formula	system	theory	remark	highest occupied level of the slab relative to the vacuum level before the reaction [eV]	slab LUMO energy relative to vacuum before the reaction step [eV]	highest occupied orbital energy E_HOMO of the reacted slab (vacuum level at zero, any gaseous product desorbed) [eV]
(0001) face of 4H-SiC terminated by hydrogen	reaction NH2(g) + H* → NH3(g) (abstraction by a radical) at a surface Si atom, lateral cell size 0.98 nm²	r2SCAN+rVV10	its k-points omit Γ, so the gap may be too wide	-6.17	-3.02	-5.32